Relaxed structures from a DFT study of Cu on Al's site at the Sb core of the 30° Shockley partial in AlSb (F-43m)

They can include metastable forms and reference structures, such as a clean host or a free molecule. Learned potentials proposed many of the starting structures, and made any amorphous part.

The defect in the dipole's cell (Al287CuSb288, charge -1, net moment 1 μB), relaxed in r2SCAN:
576
Lattice="23.3494 -21.4254 1.0394 22.1577 21.4254 -0.9375 0 0 17.4789" pbc="T T T"
Sb 13.61 10.239 -0.409
Al 16.151 11.123 -0.269
Al 31.292 11.145 -0.325
Sb 18.716 6.667 -0.222
Sb 26.307 6.669 -0.18
Al 21.246 7.553 -0.182
Al 28.821 7.556 -0.237
Sb 21.225 10.23 -0.193
Sb 28.789 10.228 -0.239
Al 23.751 11.12 -0.185
Sb 16.183 13.808 -0.237
Al 18.723 14.695 -0.157
Al 26.276 14.692 -0.175
Al 26.379 3.996 -0.122
Sb 23.757 13.796 -0.144
Sb 18.793 17.373 -0.062
Sb 26.307 17.366 -0.088
Al 23.994 0.432 0.035
Al 21.333 18.281 -0.033
Al 14.158 -3.173 0.333
Al 29.27 -3.117 0.25
Sb 34.466 -3.909 0.414
Al 11.682 -6.851 0.507
Al 34.445 -6.614 0.52
Sb 11.715 -4.227 0.521
Sb 9.136 -7.628 0.651
Al 6.654 -3.141 0.785
Al 37.027 -3.065 0.91
Sb 6.697 -0.453 0.953
Al 4.251 0.485 1.054
Sb 44.902 -0.462 1.17
Al 42.403 0.447 1.235
Sb 4.606 3.143 1.322
Sb 37.195 -0.405 1.368
Al 7.177 4.011 1.391
Sb 7.238 6.691 1.492
Al 37.578 4.082 1.617
Sb 37.618 6.743 1.658
Al 9.797 7.533 1.682
Sb 12.429 3.04 1.79
Sb 35.07 3.26 1.81
Al 32.584 7.622 1.807
Sb 32.566 10.281 1.835
Al 12.345 11.165 1.751
Al 14.949 3.98 1.924
Sb 14.903 6.665 1.852
Sb 30.092 6.68 1.939
Al 17.437 7.556 1.949
Sb 17.427 10.237 1.929
Sb 10.424 -0.674 2.038
Al 30.155 4.003 2.003
Sb 22.518 6.666 2.011
Al 25.04 7.553 2.004
Sb 25.01 10.227 1.996
Al 19.959 11.124 1.989
Al 27.528 11.114 1.955
Sb 19.979 13.803 2.031
Sb 27.521 13.784 1.993
Sb 32.742 -0.451 2.117
Sb 20.059 3.107 2.051
Sb 27.65 3.107 2.066
Al 22.582 3.992 2.072
Al 22.507 14.696 2.051
Sb 22.563 17.373 2.146
Al 25.088 18.282 2.123
Sb 25.3 -0.459 2.214
Al 12.833 0.405 2.216
Al 20.21 0.438 2.228
Al 27.81 0.435 2.177
Sb 17.699 -0.457 2.262
Sb 20.4 -18.298 2.397
Al 22.921 -17.392 2.36
Sb 22.992 -14.715 2.442
Al 22.99 -6.688 2.448
Sb 22.929 -4.015 2.373
Al 17.874 -3.125 2.405
Al 25.449 -3.129 2.377
Al 17.972 -13.804 2.508
Al 25.521 -13.825 2.451
Sb 17.976 -11.134 2.537
Sb 25.547 -11.147 2.482
Al 28.08 -10.261 2.527
Al 20.493 -10.248 2.485
Sb 20.471 -7.576 2.467
Sb 28.073 -7.582 2.497
Sb 15.385 -4.052 2.524
Sb 30.565 -4.011 2.477
Al 33.092 -3.076 2.53
Al 15.424 -6.716 2.563
Al 30.606 -6.688 2.577
Al 10.406 -3.281 2.637
Al 35.056 0.721 2.618
Sb 33.167 -11.189 2.68
Al 12.934 -10.283 2.68
Sb 12.919 -7.622 2.717
Sb 35.717 -7.56 2.736
Al 7.874 -6.753 2.85
Sb 7.889 -4.093 2.919
Al 38.266 -6.704 2.977
Al 8.162 0.453 3.025
Sb 38.326 -4.023 3.069
Al 40.889 -3.145 3.171
Sb 3.08 -0.461 3.248
Al 0.589 0.456 3.307
Sb 41.152 -0.474 3.401
Al 38.655 0.401 3.505
Sb 8.498 3.084 3.562
Sb 38.801 3.103 3.752
Al 11.087 3.893 3.913
Sb 11.075 6.603 3.902
Al 36.365 7.614 3.864
Al 33.866 4.181 4.006
Sb 33.826 6.82 3.998
Al 13.608 7.543 4.014
Sb 13.611 10.242 3.963
Al 31.308 11.142 4.042
Al 28.829 7.568 4.128
Sb 28.796 10.239 4.129
Al 16.15 11.131 4.103
Sb 16.174 13.817 4.137
Sb 16.246 3.105 4.158
Sb 31.424 3.108 4.175
Al 18.779 3.993 4.222
Al 26.379 3.996 4.244
Sb 18.718 6.67 4.15
Sb 26.315 6.671 4.186
Al 21.248 7.555 4.19
Sb 21.229 10.233 4.176
Al 23.754 11.124 4.185
Sb 23.767 13.802 4.224
Al 18.715 14.697 4.218
Al 26.29 14.697 4.195
Al 31.52 0.412 4.327
Sb 23.867 3.107 4.266
Sb 18.774 17.374 4.32
Sb 26.345 17.377 4.279
Al 21.311 18.28 4.344
Sb 21.524 -0.455 4.402
Sb 29.02 -0.46 4.407
Al 16.402 0.439 4.431
Al 24.029 0.436 4.387
Sb 24.163 -18.29 4.54
Al 21.659 -3.125 4.549
Al 19.144 -17.399 4.599
Al 26.701 -17.386 4.553
Sb 26.781 -14.709 4.64
Al 21.731 -13.823 4.635
Sb 24.259 -7.581 4.642
Sb 19.152 -4.02 4.585
Sb 26.731 -4.023 4.585
Al 29.256 -3.122 4.626
Sb 13.878 -0.474 4.558
Sb 19.212 -14.719 4.677
Al 29.323 -13.825 4.706
Sb 21.75 -11.146 4.667
Sb 29.36 -11.141 4.726
Al 16.721 -10.258 4.738
Al 24.275 -10.256 4.663
Sb 16.7 -7.592 4.732
Al 19.209 -6.691 4.655
Al 26.787 -6.697 4.668
Al 14.103 -3.14 4.688
Sb 14.213 -11.157 4.833
Al 31.904 -10.257 4.84
Sb 31.918 -7.56 4.785
Sb 34.485 -3.907 4.778
Al 11.63 -6.693 4.889
Al 34.453 -6.614 4.885
Sb 11.594 -4.001 4.91
Sb 9.132 -7.617 5.02
Al 6.715 -3.155 5.148
Al 35.116 0.72 5.234
Al 37.068 -3.099 5.258
Sb 6.972 -0.472 5.263
Al 4.447 0.454 5.387
Sb 44.821 -0.463 5.568
Al 42.324 0.449 5.643
Sb 37.43 -0.472 5.716
Sb 4.639 3.128 5.681
Al 7.2 4.002 5.744
Sb 7.249 6.686 5.849
Al 37.604 4.084 5.957
Sb 37.627 6.746 6.029
Sb 35.114 3.237 6.134
Al 9.8 7.541 6.051
Al 12.345 11.171 6.122
Sb 12.396 3.042 6.204
Sb 14.896 6.658 6.231
Al 32.578 7.632 6.21
Sb 32.565 10.289 6.22
Al 14.943 3.971 6.316
Al 30.144 4.009 6.34
Sb 30.086 6.685 6.308
Al 17.434 7.553 6.321
Sb 17.426 10.234 6.297
Al 27.53 11.112 6.326
Sb 20.078 3.113 6.424
Sb 27.64 3.108 6.435
Al 22.597 3.997 6.443
Sb 22.526 6.67 6.38
Al 25.046 7.555 6.371
Sb 25.012 10.228 6.365
Al 19.96 11.121 6.358
Sb 19.983 13.799 6.396
Sb 27.519 13.782 6.369
Al 22.511 14.696 6.417
Sb 32.96 -0.391 6.47
Sb 22.572 17.373 6.505
Al 25.097 18.287 6.48
Sb 17.761 -0.458 6.581
Sb 25.268 -0.462 6.601
Al 20.258 0.443 6.568
Al 27.768 0.435 6.576
Al 22.907 -17.39 6.734
Sb 22.926 -4.017 6.749
Sb 20.383 -18.297 6.772
Sb 22.986 -14.713 6.814
Al 25.514 -13.815 6.823
Sb 20.469 -7.576 6.844
Al 22.989 -6.69 6.822
Sb 30.591 -3.988 6.84
Al 17.88 -3.127 6.759
Al 25.445 -3.131 6.751
Al 12.677 0.426 6.808
Al 17.978 -13.802 6.878
Sb 17.979 -11.133 6.917
Sb 25.548 -11.138 6.851
Al 28.082 -10.251 6.899
Al 20.495 -10.248 6.859
Sb 28.083 -7.57 6.866
Al 15.428 -6.707 6.915
Al 30.619 -6.671 6.943
Sb 15.381 -4.036 6.856
Al 33.123 -3.041 6.886
Sb 33.169 -11.184 7.049
Al 12.936 -10.287 7.018
Sb 12.926 -7.628 7.018
Sb 35.713 -7.555 7.109
Al 7.873 -6.762 7.23
Al 10.383 -3.272 7.213
Sb 7.871 -4.102 7.325
Al 38.26 -6.698 7.359
Sb 38.308 -4.015 7.468
Sb 3.128 -0.454 7.542
Al 40.868 -3.134 7.555
Al 0.63 0.458 7.623
Al 8.011 0.484 7.574
Sb 10.383 -0.656 7.832
Sb 41.058 -0.457 7.825
Al 38.552 0.475 7.965
Sb 8.465 3.116 7.954
Sb 38.784 3.15 8.137
Al 36.361 7.622 8.233
Al 11.066 3.919 8.321
Al 33.865 4.061 8.349
Sb 11.065 6.623 8.278
Sb 13.612 10.248 8.332
Sb 33.852 6.733 8.357
Al 13.604 7.551 8.39
Al 31.295 11.146 8.416
Sb 16.274 3.112 8.532
Sb 31.389 3.136 8.533
Sb 18.728 6.682 8.521
Al 28.823 7.557 8.503
Sb 21.23 10.237 8.547
Sb 28.791 10.23 8.501
Al 16.154 11.129 8.472
Sb 16.185 13.812 8.503
Al 31.605 0.473 8.613
Sb 23.868 3.106 8.642
Al 18.796 4.008 8.591
Al 26.382 3.998 8.618
Sb 26.309 6.67 8.559
Al 21.257 7.562 8.559
Al 23.755 11.124 8.555
Sb 23.759 13.8 8.596
Al 18.725 14.697 8.584
Al 26.278 14.692 8.567
Sb 29.097 -0.449 8.741
Sb 18.795 17.374 8.678
Sb 26.307 17.367 8.652
Al 21.334 18.282 8.708
Sb 21.495 -0.453 8.788
Al 24.003 0.434 8.772
Al 16.575 0.453 8.776
Sb 24.174 -18.29 8.899
Al 26.712 -17.389 8.909
Al 21.647 -3.123 8.92
Sb 14.118 -0.476 8.893
Al 19.145 -17.394 8.978
Sb 26.785 -14.711 9
Al 21.732 -13.821 9.009
Sb 21.755 -11.144 9.038
Al 24.279 -10.253 9.035
Sb 24.267 -7.577 9.011
Al 19.196 -6.687 9.026
Al 26.795 -6.689 9.036
Sb 19.136 -4.015 8.957
Sb 26.742 -4.014 8.952
Al 29.271 -3.116 8.989
Sb 19.213 -14.716 9.05
Al 29.328 -13.834 9.069
Sb 29.361 -11.148 9.092
Al 16.707 -10.247 9.108
Sb 16.679 -7.574 9.106
Al 14.15 -3.157 9.058
Sb 14.19 -11.133 9.207
Al 31.9 -10.254 9.207
Sb 31.912 -7.558 9.155
Sb 34.466 -3.908 9.153
Al 11.69 -6.856 9.253
Al 34.446 -6.613 9.259
Sb 11.718 -4.228 9.27
Sb 9.14 -7.625 9.392
Al 6.655 -3.146 9.527
Al 37.027 -3.065 9.649
Sb 6.711 -0.454 9.693
Al 4.261 0.485 9.794
Sb 44.903 -0.462 9.913
Al 42.403 0.446 9.976
Sb 37.194 -0.405 10.108
Sb 4.61 3.144 10.059
Al 7.181 4.011 10.137
Sb 7.238 6.693 10.229
Al 37.577 4.081 10.357
Sb 37.619 6.744 10.399
Al 9.79 7.554 10.428
Sb 35.07 3.26 10.549
Al 32.586 7.627 10.548
Al 12.345 11.171 10.494
Sb 12.434 3.071 10.56
Sb 14.909 6.679 10.598
Sb 32.569 10.288 10.578
Al 14.962 3.997 10.683
Al 30.157 4.006 10.743
Sb 30.094 6.683 10.679
Al 17.443 7.565 10.692
Al 25.045 7.559 10.745
Sb 17.43 10.245 10.67
Sb 25.015 10.232 10.737
Al 19.963 11.129 10.73
Al 27.533 11.12 10.695
Sb 27.528 13.791 10.733
Sb 10.468 -0.653 10.76
Sb 20.074 3.115 10.8
Sb 27.651 3.109 10.806
Al 22.594 3.999 10.815
Sb 22.525 6.673 10.753
Sb 19.982 13.807 10.771
Al 22.51 14.699 10.792
Sb 32.741 -0.451 10.857
Al 27.812 0.436 10.917
Sb 22.568 17.376 10.887
Al 25.094 18.284 10.866
Sb 25.302 -0.457 10.954
Sb 17.747 -0.45 11.013
Al 20.244 0.446 10.972
Sb 20.4 -18.298 11.137
Al 22.92 -17.391 11.1
Sb 22.93 -4.014 11.113
Al 17.878 -3.12 11.141
Al 25.45 -3.128 11.117
Al 12.869 0.453 11.057
Sb 22.992 -14.715 11.182
Al 17.972 -13.804 11.248
Al 25.521 -13.824 11.191
Sb 25.548 -11.146 11.221
Al 20.494 -10.247 11.225
Sb 20.472 -7.575 11.207
Sb 28.073 -7.581 11.237
Al 22.991 -6.687 11.187
Sb 30.565 -4.01 11.216
Sb 17.978 -11.134 11.277
Al 28.08 -10.26 11.267
Al 15.419 -6.683 11.303
Al 30.606 -6.687 11.316
Sb 15.373 -4.007 11.268
Al 33.092 -3.075 11.269
Sb 33.165 -11.174 11.419
Al 12.936 -10.273 11.424
Al 10.416 -3.265 11.388
Al 35.055 0.72 11.358
Sb 12.922 -7.61 11.467
Sb 35.717 -7.555 11.476
Al 7.881 -6.745 11.592
Al 38.267 -6.702 11.717
Sb 7.899 -4.083 11.66
Sb 38.327 -4.022 11.809
Al 8.184 0.462 11.762
Al 40.89 -3.144 11.911
Sb 3.091 -0.459 11.989
Al 0.597 0.456 12.046
Sb 41.152 -0.474 12.141
Al 38.654 0.401 12.244
Sb 8.508 3.094 12.298
Sb 38.801 3.103 12.492
Sb 11.069 6.626 12.635
Al 36.366 7.616 12.604
Al 11.093 3.921 12.697
Al 33.867 4.182 12.745
Sb 33.827 6.821 12.738
Sb 13.612 10.246 12.704
Al 13.604 7.548 12.761
Al 16.15 11.133 12.845
Al 31.313 11.155 12.783
Sb 16.252 3.106 12.905
Sb 31.424 3.109 12.915
Sb 18.721 6.674 12.892
Sb 26.319 6.675 12.927
Al 21.25 7.56 12.931
Al 28.832 7.574 12.869
Sb 21.231 10.236 12.916
Sb 28.801 10.247 12.87
Al 23.757 11.128 12.925
Sb 16.175 13.819 12.878
Al 26.295 14.703 12.936
Sb 23.872 3.109 13.01
Al 18.778 3.998 12.965
Al 26.383 4 12.985
Sb 23.772 13.805 12.965
Al 18.715 14.698 12.959
Sb 26.356 17.382 13.02
Sb 29.019 -0.46 13.148
Al 24.037 0.438 13.131
Al 31.519 0.412 13.067
Sb 18.775 17.375 13.06
Al 21.313 18.28 13.083
Sb 21.535 -0.453 13.152
Al 16.398 0.433 13.153
Sb 24.165 -18.29 13.279
Al 19.145 -17.399 13.338
Al 26.704 -17.387 13.293
Sb 19.15 -4.018 13.325
Sb 26.73 -4.022 13.325
Al 21.658 -3.124 13.288
Sb 19.213 -14.719 13.415
Sb 26.782 -14.71 13.379
Al 21.732 -13.823 13.375
Al 29.324 -13.825 13.447
Sb 21.751 -11.145 13.407
Al 24.275 -10.255 13.402
Sb 24.259 -7.58 13.381
Al 19.209 -6.687 13.393
Al 26.788 -6.696 13.408
Al 29.256 -3.122 13.367
Al 14.109 -3.05 13.442
Sb 13.877 -0.377 13.415
Sb 29.36 -11.141 13.465
Al 16.72 -10.25 13.473
Sb 16.699 -7.582 13.464
Sb 31.917 -7.556 13.526
Sb 34.485 -3.906 13.518
Sb 14.214 -11.155 13.573
Al 31.902 -10.252 13.582
Al 11.634 -6.653 13.635
Al 34.453 -6.613 13.626
Sb 11.608 -3.954 13.667
Sb 9.142 -7.6 13.762
Al 6.727 -3.144 13.894
Al 37.068 -3.098 13.998
Sb 7 -0.465 14.008
Al 35.115 0.72 13.972
Al 4.468 0.454 14.127
Sb 44.823 -0.462 14.305
Al 42.325 0.449 14.381
Sb 4.64 3.129 14.419
Sb 37.43 -0.472 14.456
Al 7.201 3.998 14.483
Sb 7.251 6.684 14.587
Al 37.604 4.084 14.696
Sb 37.628 6.746 14.767
Al 9.802 7.544 14.794
Sb 12.34 2.909 14.892
Sb 35.115 3.236 14.873
Al 32.578 7.634 14.949
Al 12.344 11.171 14.863
Al 14.856 3.915 15.035
Sb 14.879 6.623 14.966
Sb 30.087 6.686 15.048
Sb 17.419 10.222 15.036
Sb 32.566 10.292 14.959
Al 30.145 4.01 15.08
Sb 22.526 6.671 15.12
Al 17.415 7.535 15.06
Al 25.047 7.558 15.111
Sb 25.016 10.232 15.105
Al 19.954 11.115 15.098
Al 27.535 11.122 15.066
Sb 19.981 13.795 15.136
Sb 27.53 13.795 15.109
Sb 32.96 -0.391 15.21
Sb 20.074 3.111 15.165
Sb 27.642 3.109 15.176
Al 22.593 3.997 15.184
Al 22.51 14.694 15.156
Sb 22.573 17.372 15.244
Al 25.099 18.287 15.218
Sb 17.753 -0.457 15.317
Sb 25.269 -0.462 15.347
Al 20.249 0.441 15.311
Al 27.768 0.436 15.319
Sb 20.384 -18.296 15.511
Al 22.909 -17.39 15.473
Sb 22.924 -4.017 15.489
Al 17.872 -3.124 15.497
Al 25.444 -3.131 15.491
Sb 22.987 -14.713 15.553
Al 17.978 -13.8 15.615
Al 25.516 -13.816 15.562
Sb 25.548 -11.138 15.591
Al 28.083 -10.252 15.639
Al 20.495 -10.246 15.598
Sb 20.468 -7.574 15.583
Sb 28.083 -7.571 15.606
Al 15.428 -6.7 15.648
Al 22.988 -6.689 15.561
Sb 15.375 -4.034 15.589
Sb 30.59 -3.988 15.581
Al 33.123 -3.041 15.626
Cu 12.652 0.41 15.561
Sb 17.978 -11.131 15.65
Al 30.619 -6.672 15.685
Sb 33.167 -11.182 15.79
Al 12.935 -10.281 15.755
Sb 12.925 -7.621 15.754
Sb 35.713 -7.554 15.849
Al 7.885 -6.735 15.97
Al 10.406 -3.169 15.969
Al 38.26 -6.697 16.099
Sb 7.902 -4.07 16.07
Sb 38.308 -4.015 16.207
Al 40.868 -3.134 16.294
Sb 3.13 -0.453 16.275
Al 8.05 0.469 16.335
Al 0.632 0.457 16.359
Sb 10.472 -0.547 16.607
Sb 41.059 -0.457 16.563
Al 38.553 0.475 16.704
Sb 8.453 3.114 16.695
Sb 38.785 3.15 16.876
Al 11.07 3.88 16.996
Sb 11.065 6.598 17.009
Al 36.361 7.621 16.97
Al 33.866 4.06 17.088
Sb 33.852 6.731 17.095
Al 13.597 7.538 17.119
Sb 16.238 3.083 17.247
Sb 31.389 3.136 17.272
Al 18.762 3.988 17.322
Al 31.606 0.473 17.353
Sb 23.865 3.104 17.381
Sb 14.036 -0.54 17.527
Sb 21.485 -0.454 17.532
Sb 29.098 -0.45 17.482
Al 16.49 0.416 17.488
Sb 24.175 -18.29 17.638
Al 26.714 -17.39 17.648
Al 19.145 -17.393 17.717
Sb 26.786 -14.712 17.739
Al 21.732 -13.821 17.747
Sb 19.131 -4.014 17.695
Sb 26.742 -4.015 17.692
Al 21.642 -3.125 17.66
Sb 19.212 -14.715 17.788
Al 29.331 -13.838 17.807
Sb 29.361 -11.15 17.832
Sb 21.755 -11.144 17.777
Al 16.708 -10.25 17.843
Al 24.279 -10.253 17.774
Sb 16.68 -7.58 17.836
Sb 24.266 -7.577 17.75
Al 19.194 -6.686 17.766
Al 26.794 -6.69 17.776
Sb 14.19 -11.134 17.941
Sb 31.913 -7.561 17.897
Al 31.901 -10.258 17.951
